Computed values

At the DFT (r2SCAN) level, Y₄C₅ (Pbam, No. 55) (r2SCAN cell and atomic positions, with b > a > c) shows an average Fermi velocity of 4.76 ×10⁵ m/s.

At the LAK level, Hf₅Rh₂In₄ (Pbam, No. 55) (r2SCAN cell and atomic positions, with b > a > c) shows an average Fermi velocity of 5.64 ×10⁵ m/s.

At the DFT (r2SCAN) level, RhBi3 (Pnma) (r2SCAN structure, axes b < a < c) (remark: without dispersion, so weakly bound layers or chains may lie too far apart) shows an average Fermi velocity of 4.96 ×10⁵ m/s.

According to DFT (r2SCAN), Nb2CS2 (R-3m) (r2SCAN structure) (remark: without dispersion, so weakly bound layers or chains may lie too far apart) has an average Fermi velocity of 5.92 ×10⁵ m/s.

According to LAK, tetragonal Ni₃P (r2SCAN-relaxed structure) has an average Fermi velocity of 2.44 ×10⁵ m/s.

At the r2SCAN+SOC level, MgZn2-type YRe₂ (r2SCAN-relaxed structure) shows an average Fermi velocity of 4.01 ×10⁵ m/s.

According to hybrid DFT (HSE06), BaCu₂Ga (R-3m, No. 166) (r2SCAN-relaxed structure) has an average Fermi velocity of 9.08 ×10⁵ m/s.

According to r2SCAN+SOC, L12 ZrRh3 (Pm-3m) (r2SCAN structure) has an average Fermi velocity of 5.59 ×10⁵ m/s.

At the hybrid DFT (HSE06) level, LaMg₂Ni (Cmcm, No. 63) (r2SCAN-optimized geometry with lattice parameters a < c < b) shows an average Fermi velocity of 4.78 ×10⁵ m/s.

According to LAK, HfOsGe (P-62m, No. 189) (r2SCAN-relaxed structure) has an average Fermi velocity of 5.73 ×10⁵ m/s.

According to hybrid DFT (HSE06), YAuGe (P6₃mc, No. 186) (r2SCAN-relaxed structure) (remark: its Fermi surface is small, so slight doping could change this greatly) has an average Fermi velocity of 4.76 ×10⁵ m/s.

According to DFT (r2SCAN), Pt₅CdP (P4/mmm, No. 123) (r2SCAN-relaxed structure) has an average Fermi velocity of 6.09 ×10⁵ m/s.

According to LAK, antifluorite Ir₂P (r2SCAN-relaxed structure) (remark: the lattice has imaginary phonons at 295 K in one or more functionals) has an average Fermi velocity of 12.0 ×10⁵ m/s.

At the LAK level, beta-TiCu₄ (r2SCAN-relaxed structure, b < a < c) shows an average Fermi velocity of 3.68 ×10⁵ m/s.

At the DFT (PBEsol) level, NiAs-type IrSn (r2SCAN-relaxed structure) shows an average Fermi velocity of 8.91 ×10⁵ m/s.

According to DFT (r2SCAN), Zr₂Rh (I4/mcm, No. 140) (r2SCAN-relaxed structure) (remark: the lattice has imaginary phonons at 295 K in one or more functionals) has an average Fermi velocity of 2.92 ×10⁵ m/s.

According to DFT (r2SCAN), ZrPtAl (P-62c, No. 190) (r2SCAN-relaxed structure) has an average Fermi velocity of 2.27 ×10⁵ m/s.

At the r2SCAN+SOC level, Lu₅Ir₂ (C2/c, No. 15) (structure optimized with r2SCAN, axes chosen so that a > c > b) shows an average Fermi velocity of 1.79 ×10⁵ m/s.

According to DFT (r2SCAN), Hf₂InC MAX phase (r2SCAN-relaxed structure) has an average Fermi velocity of 7.33 ×10⁵ m/s.

At the DFT (PBEsol) level, BaGe (Cmcm, No. 63) (r2SCAN cell and atomic positions, with b > a > c) shows an average Fermi velocity of 4.58 ×10⁵ m/s.

At the LAK level, half-Heusler CaAuBi (r2SCAN-relaxed structure) (remark: without dispersion, so weakly bound layers or chains may lie too far apart) shows an average Fermi velocity of 4.86 ×10⁵ m/s.

According to DFT (PBEsol), half-Heusler MgCuSb (F-43m) (r2SCAN structure) has an average Fermi velocity of 6.76 ×10⁵ m/s.

At the hybrid DFT (HSE06) level, Pd₅ZnP (P4/mmm, No. 123) (r2SCAN-relaxed structure) shows an average Fermi velocity of 8.08 ×10⁵ m/s.

At the r2SCAN+SOC level, YCo₂Si₂ (I4/mmm, No. 139) (r2SCAN-relaxed structure) shows an average Fermi velocity of 5.04 ×10⁵ m/s.

According to DFT (r2SCAN), 1T-TiTe₂ (P-3m1, No. 164) (r2SCAN-relaxed structure) (remark: without dispersion, so weakly bound layers or chains may lie too far apart; the lattice has imaginary phonons at 295 K in one or more functionals) has an average Fermi velocity of 4.45 ×10⁵ m/s.

At the DFT (PBEsol) level, 1T-RhTe2 (P-3m1) (r2SCAN structure) (remark: without dispersion, so weakly bound layers or chains may lie too far apart) shows an average Fermi velocity of 6.80 ×10⁵ m/s.

According to hybrid DFT (HSE06), LaGaBi₂ (P6/mmm, No. 191) (r2SCAN-relaxed structure) (remark: without dispersion, so weakly bound layers or chains may lie too far apart) has an average Fermi velocity of 8.14 ×10⁵ m/s.

At the LAK level, antiperovskite La₃PbC (r2SCAN-relaxed structure) shows an average Fermi velocity of 4.49 ×10⁵ m/s.

According to DFT (r2SCAN), Rb₂Au₃Tl (Pmma, No. 51) (r2SCAN-relaxed structure, a < b < c) has an average Fermi velocity of 6.82 ×10⁵ m/s.

According to DFT (r2SCAN), NaAuIn₂ (Cmcm, No. 63) (r2SCAN-optimized geometry with lattice parameters a < c < b) has an average Fermi velocity of 8.71 ×10⁵ m/s.

According to r2SCAN+SOC, Hf₃As₂ (Pnma, No. 62) (structure optimized with r2SCAN, axes chosen so that a > c > b) has an average Fermi velocity of 3.14 ×10⁵ m/s.

According to hybrid DFT (HSE06), Ta₄AlC₃ MAX phase (r2SCAN-relaxed structure) has an average Fermi velocity of 5.04 ×10⁵ m/s.